First-principles data

LC-ωPBE-D3(BJ)/SMD//B3LYP-D4 run on Si-Si oxidation in the Si(OH)3-SiH3 silicon cluster model by H2O2(aq), 1 mol L⁻¹ etchant, stepwise oxidation mechanism, no extra explicit waters (remark: this method missed its lab check; the change with temperature is unreliable) finished: decadic logarithm of the Eyring–Polanyi rate per bond in s⁻¹ at 80 °C with etchant at 1 mol dm⁻³ = -7.1